Calculated properties

An F atom (bonded to 3 Rh of the surface; one of 2 alike) of reacted XeF2 (split into Xe (on Rh) and 2 × F (on Rh)) on bare Rh(111) (coverage 1.01 per nm²) was studied in RPBE ΔSCF on r²SCAN+rVV10 geometries (remark: its lab check passed, but had no case like this; other products may be lower), where its BE(F 1s) relative to the Fermi edge with single-line experimental calibration equals 682.75 eV.
Al-doped tetragonal (P42/nmc) ZrO₂ with Al on 6.25% of cation sites and compensating vacancies on 1.56% of O sites (epitaxially strained to the (111) plane of the polar phase at 0% biaxial strain, in its own lowest-energy orientation, single Zr₃₀Al₂O₆₃ SQS) was studied in r2SCAN (remark: not checked against measurements), where its shortest cell edge in the pseudocubic setting equals 5.082 Å, its second-longest pseudocubic lattice parameter equals 5.090 Å and its largest of the three pseudocubic cell lengths equals 5.244 Å.